Simulation summary

Task: estimate the DD-PBE0 result for a-InGaZnO (In:Ga:Zn = 1:1:2) with one O atom replaced by F (at an O site with original bond lengths of 1.88 and 1.88 Å (Zn–O) and 2.08 Å (In–O)) (remark: a learned potential made the glass; not checked against measurements; one site in one model; may include the glass's own relaxation; includes a lasting rearrangement of the glass).
Answer: transition level (-1/+1) below Ec -0.32 eV

Task: estimate the transition-state theory on r2SCAN+rVV10 result for the reaction SiHCl(g) + H* → SiH2Cl* (insertion in a surface bond) at a surface C atom on H-saturated 4H-SiC(000-1) (0.98 nm² slab cell) (remark: not checked against measurements).
Answer: log10 of the reaction rate per free site in s⁻¹ from the gas at 1 Torr and 1100 °C 0.2, log10 of the reaction rate per free site in s⁻¹ from the gas at 1 Torr and 1350 °C 0.6, log10 of the reaction rate per free site in s⁻¹ from the gas at 1 Torr and 1600 °C 0.9 and common logarithm of the rate constant in s⁻¹ for the adsorbed reactant to cross the barrier at 1100 °C 8.9

Q: What does RPBE on rescaled r2SCAN geometries give for the N interstitial in AlIr (Pm-3m, cubic) (1 bar N2 atmosphere, in the absence of compound formation) (remark: not checked against measurements; the real crystal is probably full of vacancies, unlike this ideal one)?
A: The log₁₀ solubility of N (N/host atomic ratio) at 100 °C is -49.1, the log₁₀ solubility of N (N/host atomic ratio) at 400 °C is -28.9 and the log₁₀ solubility of N (N/host atomic ratio) at 800 °C is -19.4.

Task: estimate the transition-state theory on r2SCAN+rVV10 result for (cyclopentadienyl)tris(dimethylamido)hafnium adsorbed on a full inhibitor layer of C6H6 (bound by C6H6 → C6H5* + ½ H2; 2.7 per nm²) on clean W(110) (1.48 nm² surface unit cell, gas-phase pressure of 10 Pa) (remark: not checked against measurements; with estimated vibrations).
Answer: log10 of the equilibrium fractional coverage by the intact molecule at 250 °C, ignoring reactions -7.3

Q: What does PBEsol on HSE06 geometries give for an O vacancy with added N (charge +4; spin moment 1 μB; 0.4 Å into the amorphous SiO2 from the interface; nearest its centre are N at 0.0 Å, O at 1.1 Å and In at 2.7 Å) in a stack of amorphous SiO2 on amorphous InGaZnO4 (remark: atoms' shifts narrowly missed their lab check; one small model of the interface; includes a wider rearrangement of the stack; atoms move off their sites; the passivant doesn't stay bonded at the defect)?
A: The defect-induced O 1s XPS binding energy shift in the initial-state approximation for the one atom of the higher-valued of 2 types located 3.1 Å from the center of the defect is 2.06 eV, the defect-induced O 1s BE shift without final-state effects (one atom 3.2 Å from the defect center, lower signed value of the 2 site types there) is 0.88 eV, the defect-induced O 1s XPS binding energy shift in the initial-state approximation for the one atom of the higher-valued of 2 types located 3.2 Å from the center of the defect is 1.25 eV, the defect-induced initial-state O 1s core-level shift for one atom 3.3 Å from the defect center is 1.19 eV, the defect-induced initial-state Si 2p core-level shift for one atom 3.5 Å from the defect center is 1.37 eV and the defect-induced initial-state O 1s core-level shift for one atom 3.6 Å from the defect center is 0.82 eV.

Task: estimate the r2SCAN molecular dynamics result for the recoil ejection of SiCl from the surface of initially bare Si(100), with buckled dimers (p(2×2)), then modified (added Cl: 5.1 per nm²) (kick along the outward normal to the group SiCl as a whole, which has 3 Si-Si bonds to the surface and whose Si lies 1.94 Å below the highest atom, 1.18 nm² cell at 0 K, one trajectory after a recoil of 9.406 eV).
Answer: ΔE_pot(t = 117.52 fs) 6.92 eV and ΔE_pot(t = 151.04 fs) 7.30 eV

Q: What does HSE06 on r2SCAN+rVV10 geometries give for an isolated slab with 3 metal-atom layers built from bulk P21/c ZrO2 in the (111) orientation (adsorbate-free) (remark: not checked against measurements; the k-mesh can miss a band edge)?
A: The ionization energy averaged over both surfaces is 7.76 eV, the EA (average of both surfaces) is 2.45 eV and the calculated band gap (counting any surface states) is 5.31 eV.

Task: estimate the r2SCAN+rVV10 result for 2-atom In nucleus on a Co(0001) substrate (putative global minimum, unreacted with the surface) (remark: this method missed its lab check).
Answer: cluster binding energy per atom vs. separated adatoms on the surface (positive = bound) 0.02 eV, adatom detachment energy (one atom, final state an isolated adatom) 0.03 eV and cohesive energy per atom of the adsorbed cluster, including its bonding to the surface, vs. free atoms (positive = bound) 3.22 eV

Q: What does r2SCAN-D4//ωB97X-D3(BJ) give for the gas-phase ion-pair formation e⁻ + HfCp2Me2 → HfCpMe2⁺ + Cp⁻ + e⁻ (remark: not checked against measurements)?
A: The thermochemical threshold Eth(0 K) is 8.53 eV.

Q: What does DD-RSH-CAM give for vanadium (V, which isn't a vacancy) on Ga's site in zinc-blende GaP (F-43m) (remark: less sure for a partly filled d or f shell; this method missed its lab check)?
A: The acceptor level (-1/0) above Ev is 1.62 eV and the acceptor level (-1/0) below Ec is 0.70 eV.

Task: estimate the HISS + transition-state theory with a kT/h prefactor result for dangling bond on a silicon atom with two Si and one O nearest neighbors, in the vicinity of the interface of the Si(001)/SiO2/HfO2 stack (0.6 Å into the Si from interface 1, the upper (001) face of Si against SiO2, total charge 0, reaction: Si-Cl + H2O → Si-OH + HCl) (remark: one path at one site in one model; the bonds that change differ from those named; not checked against measurements).
Answer: log10 kf (kf in s⁻¹, ZPE-corrected) at 125 °C 8.8, log10 kf (kf in s⁻¹, ZPE-corrected) at 400 °C 10.7, log10(k_rev/s⁻¹) with zero-point energy correction at 125 °C -27.5 and log10(k_rev/s⁻¹) with zero-point energy correction at 400 °C -10.7

Task: estimate the DD-RSH-CAM result for the Zn interstitial in anatase titanium(IV) oxide.
Answer: d_min(Zn–O), q = +2 1.94 Å and d_min(Zn–O), q = +1 1.95 Å

Task: estimate the r2SCAN on HSE06 geometries result for a defect pair of a C substitutional on Si and the N vacancy in β-trisilicon tetranitride (P63/m, hexagonal) (net charge 0, electron spin 1/2, host N site with 3 bonds to Si averaging 1.73 Å, symmetry close to Cs).
Answer: total net spin on carbon atoms 0.63 electrons, total net spin on nitrogen atoms 0.24 electrons and total net spin on silicon atoms 0.13 electrons

Q: What does LAK on r2SCAN geometries give for a Ga atom (neighbours O at 1.81, 1.83 and 1.84 Å; nearest metal In at 2.81 Å; 2.96 Å from the defect) at an O vacancy holding one H (charge 0; as H on metal; the missing O was bonded to 3 In and 1 Ga; nearest metals Ga at 1.8 Å, In at 2.2 Å, In at 2.4 Å, In at 2.8 Å and Ga at 3.0 Å) in amorphous In-Ga mixed oxide with a molar In-to-Ga ratio of 1:2 (remark: a learned potential made the glass; this form is never the stable one in HSE06)?
A: The integrated s spin density within the atom's PAW sphere is 0.052 electrons, the p component of the local spin magnetization in the PAW sphere is 0.081 electrons and the d contribution to the atomic spin moment inside the PAW sphere is 0.019 electrons.

Task: estimate the DFT-HSE06 result for H_i in a-Ga-Zn-O (Ga:Zn = 1:5) (150-atom supercell, sample 1) (remark: a learned potential made the glass; the activation energy is too high, to judge by measurements).
Answer: long-range migration barrier from the lowest-energy site, charge state +1 1.44 eV

Task: estimate the HSE06 on r2SCAN geometries result for an O atom (bonded to 3 In and 1 Ga at 1.89 to 2.37 Å) in amorphous oxide with a metal composition of In:Ga:Zn = 3:1:2 (quenched, defect-free, sample ID 7) (remark: such values missed their lab check; a learned potential made the glass).
Answer: ¹⁷O C_Q 4.83 MHz

Task: estimate the rev-vdW-DF2 with HSE06 band edges result for the Na interstitial in rutile germanium(IV) oxide (each chemical potential set to the energy per atom of the pure element) (remark: a lower state may be missing; not checked against measurements).
Answer: midgap formation energy 1.43 eV and thermodynamically stable charge state at EF = E_VBM + Eg/2 1 e

Q: What does r2SCAN+rVV10 give for an O atom (in a molecule with no bond to the surface; bonded to H and C; donating an H bond to O) of intact adsorbed acetic acid on hydroxylated α-Al2O3(0001), with 15.3 bridging OH per nm² (coverage 0.73 per nm²)?
A: The r(O-H) is 1.05 Å, the r(O-C) is 1.31 Å, the H···acceptor distance of the hydrogen bond donated to O is 1.46 Å and the vertical distance above the highest heavy atom of the adsorbate-free surface is 2.4 Å.

Q: What does ωB97M-V//ωB97X-D3(BJ) give for the reactant complex of the gas-phase ligand exchange RhF6 + AlH(CH3)2 → RhHF5 + Al(CH3)2F (quartet) (remark: not checked against measurements)?
A: The enthalpy minus the summed enthalpies of the isolated reactants, all at 298 K is -385.3 kJ/mol.

Q: What does a mean-field microkinetic model on r2SCAN+rVV10//rev-vdW-DF2 (worse than guessing on published processes) give for thermal ALD of RuSi on Ru/Si-terminated CsCl-type RuSi(110) from RuCp2, then SiCl4, then H2 (doses: 10 Pa for 2 s then 100 Pa for 10 s then 100 Pa for 10 s, with 5 s purges) (remark: this model missed its lab check; growth from the precursor alone may be false; the model has no sink for the precursor's carbon, so any that stays limits growth)?
A: The onset temperature of the ALD window in a scan from 50 to 400 °C is 400 °C.

Q: What does DFT-r2SCAN give for a suspended (100)-oriented film, 2.33 nm in thickness, of TiN (titanium(III) nitride) (Fm-3m, cubic) (11 atomic layers thick, [011] transport at 300 K, states projected onto atom-centered spheres)?
A: The fraction of the ballistic conductance carried by layer 1 from the top (Ti/N) is 8.7 %, the fraction of the ballistic conductance carried by layer 2 from the top (Ti/N) is 10.1 %, the fraction of the ballistic conductance carried by layer 3 from the top (Ti/N) is 8.7 %, the fraction of the ballistic conductance carried by layer 4 from the top (Ti/N) is 8.9 %, the fraction of the ballistic conductance carried by layer 5 from the top (Ti/N) is 9.2 % and the fraction of the ballistic conductance carried by layer 6 from the top (Ti/N) is 8.8 %.

Task: estimate the TASK on r2SCAN geometries result for GaAs (F-43m) at a substitutional Cd doping level of 8.1×10²⁰ cm⁻³ (Ga-site dopant fraction x = 3.7%) (periodic dopants in the neutral charge state, lattice vectors of the r2SCAN-relaxed undoped host, spin-orbit effects omitted) (remark: not checked against measurements).
Answer: doped-to-undoped band velocity ratio at the Fermi surface, corrected for supercell band folding 0.96, unfolded spectral weight at the Fermi level 83 %, site-projected band weight on Cd (Fermi surface) 5.4 % and Fermi-surface band character from the original atom on the dopant site, before substitution 1.0 %

Task: estimate the DFT-PBEsol result for Si-doped wurtzite AlN with Si on 18.8% of cation sites and charge-compensating vacancies on 6.25% of cation sites (zero stress, one Al36Si9N48 special quasirandom structure (SQS)).
Answer: static dielectric tensor component ε11 = ε22 at constant strain (3 ∥ c) 8.48 and ε33^S (static) 10.49

Task: estimate the DFT (LDA) result for P21/c Hf0.5Zr0.5O2 with 3.12% of the cations replaced by Ce (zero stress, one Zr16Hf15CeO64 special quasirandom structure (SQS)) (remark: not checked against measurements).
Answer: total energy relative to the ferroelectric orthorhombic phase (Pca21) -36.7 meV per formula unit